amorphous Si58Al24B18 oxide was studied in r2SCAN with HSE06's shift (remark: a learned potential made the glass), where its theoretical Eg (Tauc) equals 7.14 eV and its refractive index n at λ = 633 nm equals 1.492. glassy Cu–Ta–P (75 at.% Cu, 20 at.% Ta and 5 at.% P) was studied in r2SCAN (remark: a learned potential made the glass), where its density equals 10.78 g/cc, its average number of nearest neighbors per atom equals 12.1, its avg. bond length equals 2.634 Å and its ΔE_form equals 0.0632 eV per atom. ZnSnGaOx glass (Zn:Sn:Ga = 54:25:21) was studied in r2SCAN (remark: a learned potential made the glass), where its static k value equals 14.0. Within r2SCAN+rVV10, Ge–Te–Se glass (31 at.% Ge, 50 at.% Te and 19 at.% Se) (remark: a learned potential made the glass) is found to have a density of 5.095 g/cc, an elastic modulus of 19.5 GPa, an average number of nearest neighbors per atom of 2.63, an avg. bond length of 2.587 Å and a ΔE_form of -0.0115 eV per atom. amorphous Ge50S50 was studied in r2SCAN with HSE06's shift (remark: a learned potential made the glass), where its refractive index n at λ = 1550 nm equals 3.261. Within r2SCAN with HSE06's shift, SbSe glass (atomic ratio Sb:Se = 40:60) (remark: a learned potential made the glass) is found to have a refractive index n at λ = 1550 nm of 3.302. Within r2SCAN with HSE06's shift, TiBiLaOx glass (Ti:Bi:La = 61:22:17) (remark: a learned potential made the glass) is found to have a theoretical Eg (Tauc) of 3.74 eV and a refractive index n at λ = 633 nm of 2.361. La-Zr-O-N glass (cation ratio La:Zr = 64:36, N/(N+O) = 0.1) was studied in r2SCAN+rVV10 (remark: a learned potential made the glass), where its density equals 6.023 g/cc, its elastic modulus equals 93.0 GPa, its average cation coordination number equals 6.42, its avg. bond length equals 2.365 Å and its ΔE_form equals -3.47 eV per atom. As–Te–Se glass (5 at.% As, 32 at.% Te and 63 at.% Se) was studied in r2SCAN+rVV10 (remark: a learned potential made the glass), where its density equals 4.886 g/cc, its elastic modulus equals 14.7 GPa, its average number of nearest neighbors per atom equals 2.17, its avg. bond length equals 2.536 Å and its ΔE_form equals 0.0905 eV per atom. SiMgOx glass (Si:Mg = 74:26) was studied in a learned potential, where its density equals 2.346 g/cc, its atom density equals 70.46 atoms/nm³ and its average cation coordination number equals 4.155. ZnGaWOx glass (Zn:Ga:W = 58:22:20) was studied in r2SCAN with HSE06's shift (remark: a learned potential made the glass), where its refractive index n at λ = 633 nm equals 1.963. Si–Se–S glass (38 at.% Si, 29 at.% Se and 33 at.% S) was studied in r2SCAN with HSE06's shift (remark: a learned potential made the glass; this method failed a lab check: Tauc gap, between like materials), where its theoretical Eg (Tauc) equals 2.74 eV. Within r2SCAN with HSE06's shift, amorphous As11Se89 (remark: a learned potential made the glass; this method failed a lab check: Tauc gap, between like materials) is found to have a theoretical Eg (Tauc) of 1.43 eV. Within r2SCAN with HSE06's shift, amorphous B65Y27Al8 oxide (remark: a learned potential made the glass) is found to have a theoretical Eg (Tauc) of 6.70 eV and a refractive index n at λ = 633 nm of 1.685. amorphous Zn35Si30W20Sn15 oxide was studied in r2SCAN with HSE06's shift (remark: a learned potential made the glass), where its theoretical Eg (Tauc) equals 4.28 eV and its refractive index n at λ = 633 nm equals 1.798. Within r2SCAN, Si-B-O-N glass (cation ratio Si:B = 92:8, N/(N+O) = 0.18) (remark: a learned potential made the glass) is found to have a static k value of 4.43. Within r2SCAN, glassy Fe–Ni–B (85 at.% Fe, 5 at.% Ni and 10 at.% B) (remark: a learned potential made the glass) is found to have a density of 7.542 g/cc, an average number of nearest neighbors per atom of 12.4, an avg. bond length of 2.528 Å and a ΔE_form of 0.0820 eV per atom. Within r2SCAN+rVV10, amorphous B70Ca30 oxynitride with 49% N (remark: a learned potential made the glass) is found to have an avg. bond length of 1.918 Å and a ΔE_form of -1.97 eV per atom. Within r2SCAN with HSE06's shift, In–Ge–Se glass (9 at.% In, 36 at.% Ge and 55 at.% Se) (remark: a learned potential made the glass) is found to have a refractive index n at λ = 1550 nm of 3.387. TaTiWOx glass (Ta:Ti:W = 57:28:15) was studied in r2SCAN (remark: a learned potential made the glass), where its static k value equals 20.0. Within r2SCAN, amorphous In90Zn10 oxide (remark: a learned potential made the glass) is found to have a static k value of 15.5. Within r2SCAN, amorphous Fe75B10Co10Ni5 (remark: a learned potential made the glass) is found to have a density of 7.661 g/cc, an average number of nearest neighbors per atom of 12.4, an avg. bond length of 2.526 Å and a ΔE_form of 0.0695 eV per atom. niobium silicon oxide glass (Si/(Nb+Si) = 0.23) was studied in r2SCAN with HSE06's shift (remark: a learned potential made the glass), where its theoretical Eg (Tauc) equals 4.26 eV and its refractive index n at λ = 633 nm equals 1.984. Ga–Te glass (21 at.% Ga and 79 at.% Te) was studied in r2SCAN+rVV10 (remark: a learned potential made the glass), where its density equals 5.510 g/cc, its elastic modulus equals 22.0 GPa, its average number of nearest neighbors per atom equals 2.75, its avg. bond length equals 2.730 Å and its ΔE_form equals -0.101 eV per atom.